Relaxed structures from a DFT study of the reaction SiCl2(g) + CH3* → CH2(SiHCl2)* (insertion in a surface bond) at a surface Si atom on otherwise H-covered 4H-SiC(11-20); a neighbouring C bears H

They can include metastable forms, forms that only their symmetry keeps from distorting, and reference structures, such as a clean host or a free molecule. Many lattices were held, and may come from another functional. Learned potentials proposed many of the starting structures, and made any amorphous part.

A slab (41 C, 2 Cl, 34 H and 41 Si atoms), relaxed in r2SCAN+rVV10 with the first 32 atoms held:
118
Lattice="10.6518 0 0 0 10.0684 0 0 0 25" pbc="T T F"
H 0.185 2.021 6
H 5.511 2.021 6
H 3.736 4.538 6
H 9.062 4.538 6
H 1.59 7.055 6
H 6.916 7.055 6
H 3.365 9.572 6
H 8.691 9.572 6
H 3.172 2.25 6.335
H 8.498 2.25 6.335
H 1.397 4.767 6.335
H 6.723 4.767 6.335
H 3.929 7.284 6.335
H 9.255 7.284 6.335
H 0.379 9.801 6.335
H 5.704 9.801 6.335
Si 2.663 0 7.217
Si 7.989 0 7.217
C 2.663 1.89 7.217
C 7.989 1.89 7.217
Si 0.888 2.517 7.217
Si 6.213 2.517 7.217
C 0.888 4.407 7.217
C 6.213 4.407 7.217
Si 4.438 5.034 7.217
Si 9.764 5.034 7.217
C 4.438 6.924 7.217
C 9.764 6.924 7.217
Si 0.888 7.551 7.217
Si 6.213 7.551 7.217
C 0.888 9.441 7.217
C 6.213 9.441 7.217
Si 5.316 0.005 8.737
Si 10.643 0.004 8.737
C 5.324 1.895 8.742
C 10.65 1.896 8.742
Si 3.554 2.523 8.739
Si 8.88 2.522 8.738
C 8.88 4.403 8.744
Si 1.785 5.038 8.739
Si 7.109 5.039 8.738
C 1.777 6.929 8.741
C 7.103 6.93 8.741
Si 3.547 7.555 8.737
Si 8.873 7.556 8.738
C 3.546 9.437 8.743
C 8.872 9.437 8.744
C 3.555 4.403 8.751
Si 2.658 0.005 10.275
Si 7.982 0.004 10.276
C 2.664 1.899 10.273
C 7.987 1.896 10.272
Si 0.891 2.521 10.276
Si 6.215 2.521 10.276
C 0.894 4.407 10.274
C 6.216 4.407 10.273
Si 4.442 5.038 10.292
Si 9.771 5.039 10.276
C 4.439 6.929 10.27
C 9.766 6.931 10.27
Si 0.887 7.554 10.275
Si 6.211 7.555 10.274
C 0.884 9.442 10.27
C 6.208 9.442 10.271
Si 5.318 0.006 11.808
Si 10.642 0.003 11.804
C 5.322 1.895 11.812
C 10.646 1.892 11.809
Si 3.554 2.524 11.812
Si 8.88 2.526 11.805
C 3.552 4.407 11.85
C 8.877 4.406 11.808
Si 1.781 5.038 11.815
Si 7.109 5.04 11.804
C 1.782 6.927 11.811
C 7.108 6.929 11.805
Si 3.551 7.561 11.802
Si 8.873 7.56 11.804
C 3.549 9.44 11.807
C 8.874 9.441 11.811
Si 2.651 0.006 13.327
Si 7.984 0.02 13.336
C 2.635 1.875 13.305
C 7.972 1.892 13.313
Si 0.886 2.521 13.331
Si 6.221 2.531 13.329
C 0.851 4.384 13.308
C 6.196 4.394 13.304
Si 9.761 5.049 13.333
C 4.468 6.936 13.301
C 9.782 6.921 13.31
Si 0.881 7.558 13.327
Si 6.215 7.567 13.324
C 0.907 9.418 13.304
C 6.242 9.428 13.309
Si 4.454 5.066 13.377
H 3.152 2.214 14.208
H 8.479 2.263 14.214
H 1.35 4.731 14.222
H 6.724 4.734 14.209
H 3.964 7.322 14.198
H 9.279 7.296 14.21
H 0.397 9.764 14.215
H 5.725 9.765 14.22
H 0.201 2.051 14.571
H 5.532 2.063 14.57
H 9.075 4.586 14.573
H 1.566 7.092 14.57
H 6.905 7.085 14.561
H 3.338 9.618 14.568
H 8.676 9.623 14.573
C 3.809 4.697 15.111
H 3.576 3.664 15.369
H 2.973 5.339 15.401
H 4.666 4.978 15.751
Cl 4.837 8.16 16.931
Si 5.811 6.381 17.431
Cl 4.59 5.662 18.955

A slab (41 C, 2 Cl, 34 H and 41 Si atoms), relaxed in r2SCAN+rVV10 with the first 32 atoms held:
118
Lattice="10.6518 0 0 0 10.0684 0 0 0 25" pbc="T T F"
H 0.185 2.021 6
H 5.511 2.021 6
H 3.736 4.538 6
H 9.062 4.538 6
H 1.59 7.055 6
H 6.916 7.055 6
H 3.365 9.572 6
H 8.691 9.572 6
H 3.172 2.25 6.335
H 8.498 2.25 6.335
H 1.397 4.767 6.335
H 6.723 4.767 6.335
H 3.929 7.284 6.335
H 9.255 7.284 6.335
H 0.379 9.801 6.335
H 5.704 9.801 6.335
Si 2.663 0 7.217
Si 7.989 0 7.217
C 2.663 1.89 7.217
C 7.989 1.89 7.217
Si 0.888 2.517 7.217
Si 6.213 2.517 7.217
C 0.888 4.407 7.217
C 6.213 4.407 7.217
Si 4.438 5.034 7.217
Si 9.764 5.034 7.217
C 4.438 6.924 7.217
C 9.764 6.924 7.217
Si 0.888 7.551 7.217
Si 6.213 7.551 7.217
C 0.888 9.441 7.217
C 6.213 9.441 7.217
Si 5.316 0.005 8.737
Si 10.643 0.004 8.737
C 5.323 1.895 8.742
C 10.65 1.895 8.743
Si 3.554 2.523 8.74
Si 8.88 2.522 8.738
C 8.881 4.403 8.744
Si 1.785 5.038 8.74
Si 7.109 5.039 8.737
C 1.777 6.929 8.741
C 7.103 6.93 8.74
Si 3.546 7.555 8.737
Si 8.873 7.556 8.737
C 3.546 9.437 8.743
C 8.872 9.437 8.744
C 3.555 4.403 8.754
Si 2.658 0.005 10.276
Si 7.982 0.004 10.276
C 2.665 1.9 10.276
C 7.986 1.896 10.271
Si 0.891 2.52 10.277
Si 6.214 2.52 10.275
C 0.896 4.407 10.276
C 6.214 4.407 10.27
Si 4.441 5.037 10.296
Si 9.772 5.038 10.276
C 4.438 6.928 10.269
C 9.767 6.931 10.271
Si 0.887 7.554 10.275
Si 6.211 7.555 10.272
C 0.884 9.441 10.271
C 6.208 9.442 10.271
Si 5.318 0.004 11.809
Si 10.641 0.001 11.805
C 5.321 1.894 11.813
C 10.644 1.889 11.809
Si 3.554 2.524 11.816
Si 8.878 2.525 11.804
C 8.874 4.405 11.806
Si 1.782 5.036 11.819
Si 7.108 5.04 11.798
C 1.782 6.925 11.812
C 7.108 6.928 11.801
Si 3.551 7.559 11.8
Si 8.873 7.559 11.803
C 3.549 9.438 11.807
C 8.873 9.44 11.811
C 3.555 4.408 11.863
Si 2.649 -0.001 13.327
Si 7.985 0.02 13.337
C 2.631 1.868 13.305
C 7.971 1.892 13.314
Si 0.883 2.517 13.331
Si 6.222 2.532 13.328
C 0.842 4.379 13.305
C 6.2 4.395 13.303
Si 9.755 5.047 13.331
C 4.47 6.941 13.298
C 9.78 6.918 13.31
Si 0.879 7.554 13.328
Si 6.22 7.566 13.322
C 0.906 9.413 13.305
C 6.243 9.427 13.308
Si 4.466 5.077 13.39
H 3.148 2.196 14.211
H 8.48 2.264 14.213
H 1.332 4.725 14.222
H 6.751 4.73 14.193
H 3.972 7.333 14.195
H 9.274 7.293 14.211
H 0.396 9.761 14.216
H 5.726 9.761 14.221
H 6.919 7.081 14.547
H 0.199 2.048 14.573
H 5.531 2.066 14.571
H 9.069 4.586 14.573
H 1.565 7.087 14.571
H 3.337 9.612 14.569
H 8.674 9.624 14.575
C 3.775 4.698 15.114
H 3.522 3.643 15.256
H 2.854 5.274 15.272
H 6.25 4.719 16.456
Si 4.836 5.122 16.568
Cl 4.79 7.143 16.92
Cl 4.081 4.186 18.227

A slab (41 C, 2 Cl, 34 H and 41 Si atoms), relaxed in r2SCAN+rVV10 with the first 32 atoms held:
118
Lattice="10.6518 0 0 0 10.0684 0 0 0 25" pbc="T T F"
H 0.185 2.021 6
H 5.511 2.021 6
H 3.736 4.538 6
H 9.062 4.538 6
H 1.59 7.055 6
H 6.916 7.055 6
H 3.365 9.572 6
H 8.691 9.572 6
H 3.172 2.25 6.335
H 8.498 2.25 6.335
H 1.397 4.767 6.335
H 6.723 4.767 6.335
H 3.929 7.284 6.335
H 9.255 7.284 6.335
H 0.379 9.801 6.335
H 5.704 9.801 6.335
Si 2.663 0 7.217
Si 7.989 0 7.217
C 2.663 1.89 7.217
C 7.989 1.89 7.217
Si 0.888 2.517 7.217
Si 6.213 2.517 7.217
C 0.888 4.407 7.217
C 6.213 4.407 7.217
Si 4.438 5.034 7.217
Si 9.764 5.034 7.217
C 4.438 6.924 7.217
C 9.764 6.924 7.217
Si 0.888 7.551 7.217
Si 6.213 7.551 7.217
C 0.888 9.441 7.217
C 6.213 9.441 7.217
Si 5.315 0.006 8.736
Si 10.643 0.005 8.737
C 5.323 1.896 8.742
C 10.65 1.896 8.742
Si 3.554 2.523 8.739
Si 8.881 2.522 8.738
C 8.88 4.404 8.744
Si 1.785 5.038 8.74
Si 7.109 5.037 8.738
C 1.777 6.929 8.742
C 7.104 6.929 8.741
Si 3.546 7.555 8.737
Si 8.874 7.557 8.738
C 3.546 9.436 8.744
C 8.872 9.437 8.743
C 3.555 4.404 8.752
Si 2.658 0.006 10.276
Si 7.983 0.006 10.274
C 2.664 1.899 10.275
C 7.987 1.897 10.271
Si 0.891 2.521 10.277
Si 6.214 2.521 10.276
C 0.894 4.408 10.275
C 6.214 4.407 10.272
Si 4.44 5.035 10.295
Si 9.771 5.038 10.276
C 4.438 6.928 10.272
C 9.766 6.931 10.272
Si 0.888 7.554 10.277
Si 6.207 7.557 10.267
C 0.885 9.441 10.271
C 6.208 9.442 10.271
Si 5.316 0.009 11.805
Si 10.643 0.004 11.805
C 5.322 1.894 11.813
C 10.645 1.891 11.807
Si 3.553 2.525 11.815
Si 8.879 2.527 11.805
C 8.875 4.407 11.805
Si 1.782 5.035 11.817
Si 7.106 5.031 11.806
C 1.781 6.925 11.814
C 7.11 6.925 11.805
Si 3.546 7.559 11.801
Si 8.878 7.563 11.805
C 3.55 9.438 11.81
C 8.873 9.442 11.809
C 3.553 4.408 11.852
Si 2.651 0.006 13.333
Si 7.992 0.026 13.335
C 2.634 1.874 13.306
C 7.972 1.894 13.313
Si 0.885 2.52 13.331
Si 6.22 2.532 13.334
C 0.847 4.381 13.305
C 6.194 4.394 13.305
Si 9.759 5.046 13.334
C 4.464 6.931 13.309
C 9.778 6.921 13.313
Si 0.88 7.558 13.332
Si 6.183 7.584 13.269
C 0.906 9.417 13.305
C 6.245 9.428 13.313
Si 4.448 5.055 13.398
H 3.144 2.222 14.21
H 8.477 2.265 14.215
H 1.344 4.724 14.22
H 6.719 4.72 14.217
H 3.971 7.325 14.208
H 9.287 7.3 14.222
H 0.396 9.764 14.216
H 5.719 9.758 14.222
H 0.198 2.048 14.569
H 5.534 2.052 14.568
H 9.07 4.582 14.567
H 1.564 7.092 14.573
H 6.939 7.105 14.562
H 3.341 9.612 14.57
H 8.682 9.625 14.568
C 3.787 4.696 15.115
H 2.872 5.249 15.338
H 3.641 3.648 15.378
H 4.556 5.087 15.791
Si 7.291 7.375 16.384
Cl 5.303 8.042 16.713
Cl 7.089 5.314 16.83

A slab (41 C, 2 Cl, 34 H and 41 Si atoms), relaxed in r2SCAN+rVV10 with the first 32 atoms held:
118
Lattice="10.6518 0 0 0 10.0684 0 0 0 25" pbc="T T F"
H 0.185 2.021 6
H 5.511 2.021 6
H 3.736 4.538 6
H 9.062 4.538 6
H 1.59 7.055 6
H 6.916 7.055 6
H 3.365 9.572 6
H 8.691 9.572 6
H 3.172 2.25 6.335
H 8.498 2.25 6.335
H 1.397 4.767 6.335
H 6.723 4.767 6.335
H 3.929 7.284 6.335
H 9.255 7.284 6.335
H 0.379 9.801 6.335
H 5.704 9.801 6.335
Si 2.663 0 7.217
Si 7.989 0 7.217
C 2.663 1.89 7.217
C 7.989 1.89 7.217
Si 0.888 2.517 7.217
Si 6.213 2.517 7.217
C 0.888 4.407 7.217
C 6.213 4.407 7.217
Si 4.438 5.034 7.217
Si 9.764 5.034 7.217
C 4.438 6.924 7.217
C 9.764 6.924 7.217
Si 0.888 7.551 7.217
Si 6.213 7.551 7.217
C 0.888 9.441 7.217
C 6.213 9.441 7.217
Si 5.316 0.003 8.736
Si 10.643 0.004 8.738
C -0.001 1.895 8.743
C 5.322 1.895 8.742
Si 3.553 2.524 8.74
Si 8.882 2.522 8.737
C 8.88 4.403 8.745
Si 1.785 5.038 8.74
Si 7.109 5.04 8.738
C 1.777 6.929 8.742
C 7.103 6.93 8.741
Si 3.546 7.555 8.737
Si 8.873 7.556 8.738
C 3.546 9.437 8.743
C 8.873 9.437 8.743
C 3.555 4.404 8.751
Si 2.658 0.005 10.276
Si 7.983 0.003 10.276
C 2.665 1.899 10.277
C 7.988 1.896 10.272
Si 0.891 2.522 10.278
Si 6.217 2.523 10.269
C 0.894 4.408 10.276
C 6.214 4.407 10.273
Si 4.439 5.038 10.294
Si 9.772 5.039 10.277
C 4.438 6.929 10.27
C 9.766 6.931 10.271
Si 0.888 7.554 10.277
Si 6.21 7.553 10.274
C 0.885 9.441 10.271
C 6.209 9.441 10.269
Si 10.644 0.001 11.806
C 5.319 1.891 11.813
C 10.648 1.89 11.81
Si 3.549 2.529 11.817
Si 8.886 2.526 11.801
C 8.876 4.405 11.808
Si 1.781 5.037 11.818
Si 7.11 5.041 11.802
C 1.781 6.926 11.813
C 7.109 6.926 11.806
Si 3.55 7.56 11.803
Si 8.874 7.559 11.805
C 3.549 9.44 11.806
C 8.873 9.441 11.811
Si 5.319 10.066 11.805
C 3.553 4.409 11.851
Si 2.654 0.004 13.331
Si 7.988 0.013 13.342
C 2.639 1.873 13.311
C 7.977 1.89 13.319
Si 0.888 2.519 13.337
Si 6.252 2.553 13.276
C 0.849 4.381 13.308
C 6.191 4.395 13.311
Si 9.76 5.047 13.337
C 4.469 6.94 13.298
C 9.78 6.92 13.312
Si 0.88 7.558 13.331
Si 6.216 7.563 13.325
C 0.909 9.418 13.306
C 6.245 9.424 13.299
Si 4.443 5.071 13.394
H 3.142 2.214 14.224
H 8.48 2.277 14.215
H 1.348 4.724 14.223
H 6.728 4.722 14.214
H 3.97 7.321 14.2
H 9.273 7.291 14.213
H 5.728 9.746 14.216
H 0.4 9.766 14.217
H 0.201 2.046 14.573
H 5.574 2.017 14.583
H 9.068 4.583 14.571
H 1.565 7.093 14.572
H 6.899 7.091 14.565
H 3.349 9.607 14.564
H 8.684 9.615 14.572
C 3.778 4.724 15.109
H 2.906 5.342 15.337
H 3.548 3.692 15.369
H 4.577 5.042 15.791
Si 6.089 1.44 16.325
Cl 6.898 3.343 16.778
Cl 4.107 1.637 17.029

A slab (41 C, 2 Cl, 34 H and 41 Si atoms), relaxed in r2SCAN+rVV10 with the first 32 atoms held:
118
Lattice="10.6518 0 0 0 10.0684 0 0 0 25" pbc="T T F"
H 0.185 2.021 6
H 5.511 2.021 6
H 3.736 4.538 6
H 9.062 4.538 6
H 1.59 7.055 6
H 6.916 7.055 6
H 3.365 9.572 6
H 8.691 9.572 6
H 3.172 2.25 6.335
H 8.498 2.25 6.335
H 1.397 4.767 6.335
H 6.723 4.767 6.335
H 3.929 7.284 6.335
H 9.255 7.284 6.335
H 0.379 9.801 6.335
H 5.704 9.801 6.335
Si 2.663 0 7.217
Si 7.989 0 7.217
C 2.663 1.89 7.217
C 7.989 1.89 7.217
Si 0.888 2.517 7.217
Si 6.213 2.517 7.217
C 0.888 4.407 7.217
C 6.213 4.407 7.217
Si 4.438 5.034 7.217
Si 9.764 5.034 7.217
C 4.438 6.924 7.217
C 9.764 6.924 7.217
Si 0.888 7.551 7.217
Si 6.213 7.551 7.217
C 0.888 9.441 7.217
C 6.213 9.441 7.217
Si 5.316 0.003 8.736
Si 10.644 0.004 8.738
C 0 1.896 8.744
C 5.323 1.895 8.742
Si 3.553 2.524 8.741
Si 8.882 2.522 8.737
C 8.88 4.403 8.744
Si 1.785 5.039 8.739
Si 7.109 5.04 8.737
C 1.777 6.929 8.742
C 7.103 6.93 8.741
Si 3.546 7.555 8.738
Si 8.873 7.556 8.737
C 3.546 9.437 8.744
C 8.873 9.437 8.743
C 3.555 4.404 8.752
Si 2.659 0.005 10.278
Si 7.983 0.003 10.275
C 2.666 1.899 10.279
C 7.988 1.896 10.271
Si 0.893 2.522 10.278
Si 6.217 2.523 10.27
C 0.895 4.408 10.274
C 6.213 4.407 10.272
Si 4.439 5.038 10.296
Si 9.772 5.039 10.275
C 4.438 6.929 10.271
C 9.766 6.931 10.271
Si 0.887 7.554 10.276
Si 6.21 7.554 10.274
C 0.885 9.442 10.271
C 6.209 9.442 10.269
Si 10.645 0.002 11.807
C 0 1.892 11.812
C 5.321 1.891 11.815
Si 3.55 2.53 11.821
Si 8.888 2.526 11.8
C 8.873 4.405 11.803
Si 1.78 5.039 11.815
Si 7.11 5.041 11.799
C 1.78 6.927 11.811
C 7.107 6.926 11.806
Si 3.549 7.559 11.804
Si 8.874 7.56 11.804
C 3.549 9.441 11.81
C 8.874 9.442 11.81
Si 5.319 10.066 11.805
C 3.553 4.409 11.854
Si 2.655 0.009 13.337
Si 7.989 0.011 13.341
C 2.644 1.881 13.322
C 7.981 1.888 13.316
Si 0.89 2.526 13.34
Si 6.257 2.552 13.277
C 0.84 4.389 13.301
C 6.196 4.396 13.309
Si 9.753 5.05 13.33
C 4.463 6.933 13.302
C 9.78 6.922 13.311
Si 0.881 7.558 13.332
Si 6.213 7.559 13.326
C 0.911 9.419 13.308
C 6.244 9.421 13.299
Si 4.443 5.062 13.402
H 3.147 2.23 14.234
H 8.485 2.275 14.213
H 6.732 4.723 14.213
H 1.32 4.767 14.211
H 3.964 7.323 14.2
H 9.272 7.292 14.212
H 5.725 9.744 14.214
H 0.399 9.766 14.218
H 5.596 2.01 14.588
H 0.201 2.055 14.576
H 9.063 4.584 14.565
H 1.571 7.084 14.568
H 6.898 7.089 14.566
H 3.35 9.608 14.568
H 8.686 9.612 14.569
C 3.812 4.614 15.118
H 2.793 4.244 15.203
H 4.458 3.862 15.573
H 3.886 5.507 15.748
Si 6.165 1.391 16.319
Cl 6.958 3.295 16.797
Cl 4.197 1.554 17.061
